DFT results

| Formula | Symmetry | Case | Functional | Remark | Result |
|---|---|---|---|---|---|
| AlTaS4 | No. 10 | p-type conduction | r2SCAN+SOC | The undoped crystal's own electrons and holes change the coefficient by 10 μV/K or more up to 10¹⁸ per cm³ at 300 K, up to 10²⁰ at 600 K and up to 10²⁰ at 900 K, and the second set's often at heavier doping and lower temperature too. Those values, of which some even have their sign reversed, hang on the gap, and on giving electrons and holes the same relaxation time. r2SCAN usually makes a gap too narrow. HSE06 gives these bands a gap of 0.55 eV | thermopower at 600 K for a doping level of 1e+18 cm⁻³ -108 μV K⁻¹; thermopower at 600 K for a doping level of 1e+19 cm⁻³ 7 μV K⁻¹; thermopower at 600 K for a doping level of 1e+20 cm⁻³ 234 μV K⁻¹; thermopower at 600 K for a doping level of 1e+21 cm⁻³ 113 μV K⁻¹ |
| Ca2Bi | I4/mmm | - | r2SCAN+SOC | The undoped crystal's own electrons and holes change the coefficient by 10 μV/K or more up to 10¹⁹ per cm³ at 300 K, up to 10²⁰ at 600 K and up to 10²¹ at 900 K, and the second set's often at heavier doping and lower temperature too. Those values, of which some even have their sign reversed, hang on the gap, and on giving electrons and holes the same relaxation time. r2SCAN usually makes a gap too narrow. HSE06 gives these bands a gap of 0.44 eV | undoped electrical conductivity over relaxation time at 300 K 0.32 ×10¹⁸ per Ω m s; undoped electrical conductivity over relaxation time at 600 K 2.6 ×10¹⁸ per Ω m s; undoped electrical conductivity over relaxation time at 900 K 6.1 ×10¹⁸ per Ω m s |